Calculations on interstitial oxygen near the interface between amorphous SiO2 and the underlying amorphous InGaZnO4 (2.9 Å into the amorphous InGaZnO4 from interface 2, bonded to 2 O + 1 Zn at charge +2, bonded to 1 In + 1 Si + 2 Zn at charge -2) with HSE06 (remark: one site in one model; the glass itself may hold the carrier; includes a wider rearrangement of the stack; not converged with the cell's size; an unsure charge correction; its depth differs with its charge; this method missed its lab check; includes rebonding) yield a ΔQ between the relaxed geometries of charge states 0 and -2 of 24.4 amu^½ Å. With HISS, we obtain for interstitial Co in monoclinic HfO2 in P21/c (net spin 2 μB at charge +1 and 1 μB at charge 0, in a metastable form at charge 0) a mass-weighted atomic displacement between the relaxed +1 and 0 charge states of 4.20 amu^½ Å and a largest shift in atomic position between the relaxed +1 and 0 charge states of 0.39 Å. Calculations on the boron–vacancy pair in diamond cubic Si (N↑ − N↓ equivalent to 0 μB at q = +1 and 1 μB at q = 0) with HISS yield a mass-weighted atomic displacement between the relaxed +1 and 0 charge states of 3.72 amu^½ Å and a largest shift in atomic position between the relaxed +1 and 0 charge states of 0.38 Å. Calculations on chromium replacing zirconium in m-ZrO2 (N↑ − N↓ equivalent to 0 μB at q = +2 and 1 μB at q = +1) with r²SCAN (remark: the same atoms are lower as another defect; the spin is unsure) yield a mass-weighted atomic displacement between the relaxed +2 and +1 charge states of 2.54 amu^½ Å and a largest shift in atomic position between the relaxed +2 and +1 charge states of 0.33 Å. Calculations on germanium replacing nitrogen in hexagonal GaN (N↑ − N↓ equivalent to 2 μB at q = +1 and 1 μB at q = 0) with r²SCAN yield a mass-weighted atomic displacement between the relaxed +1 and 0 charge states of 1.61 amu^½ Å and a largest shift in atomic position between the relaxed +1 and 0 charge states of 0.10 Å. With DD-r2SCAN, we obtain for magnesium replacing silicon in alpha-quartz SiO2 (N↑ − N↓ equivalent to 1 μB at q = -1 and 0 μB at q = -2) a mass-weighted atomic displacement between the relaxed -1 and -2 charge states of 2.43 amu^½ Å and a largest shift in atomic position between the relaxed -1 and -2 charge states of 0.22 Å. Calculations on selenium replacing nitrogen in beta-Si3N4 (N site with 3 Si ligands, mean bond length 1.74 Å, net spin moment 0 μB when the charge is +1 and 1 μB when it is 0, metastable geometry at charge 0) with r²SCAN (remark: one charge is never the lowest (negative U)) yield a mass-weighted atomic displacement between the relaxed +1 and 0 charge states of 2.07 amu^½ Å and a largest shift in atomic position between the relaxed +1 and 0 charge states of 0.21 Å. Calculations on interstitial C in β-Ga2O3 in C2/m (net spin 1 μB at charge +3 and 0 μB at charge +2, in a metastable form at charge +2) with DD-r2SCAN (remark: one charge is never the lowest (negative U)) yield a mass-weighted atomic displacement between the relaxed +3 and +2 charge states of 5.56 amu^½ Å and a largest shift in atomic position between the relaxed +3 and +2 charge states of 0.65 Å. With DD-r2SCAN, we obtain for titanium replacing germanium in rutile GeO2 (N↑ − N↓ equivalent to 0 μB at q = 0 and 1 μB at q = -1) a mass-weighted atomic displacement between the relaxed 0 and -1 charge states of 0.98 amu^½ Å and a largest shift in atomic position between the relaxed 0 and -1 charge states of 0.07 Å. Calculations on sulfur replacing oxygen in periclase (MgO) (N↑ − N↓ equivalent to 0 μB at q = +2 and 1 μB at q = +1) with r²SCAN (remark: the spin is unsure; one charge would lose its carrier to a band) yield a mass-weighted atomic displacement between the relaxed +2 and +1 charge states of 4.82 amu^½ Å and a largest shift in atomic position between the relaxed +2 and +1 charge states of 0.83 Å. With HISS, we obtain for As on Si's site next to a vacancy of C in 4H-SiC in P63mc (on the hexagonal site of C and the hexagonal site of Si, net spin 0 μB at charge +1 and 1 μB at charge 0) a mass-weighted atomic displacement between the relaxed +1 and 0 charge states of 1.98 amu^½ Å and a largest shift in atomic position between the relaxed +1 and 0 charge states of 0.22 Å. With HSE06, we obtain for missing O atom near the interface of amorphous HfO2 with amorphous InGa3Zn2O8 (distance to interface 2 = 0.1 Å, in a-HfO2, nearest neighbors 2 × Hf, 1 × In, 1 × Zn) (remark: one site in one model; one charge is only metastable; the defect moves or rebonds away from this site; not converged with the cell's size; a lower structure may be missing; this method missed its lab check; includes rebonding) a ΔQ between the relaxed geometries of charge states +2 and 0 of 25.0 amu^½ Å.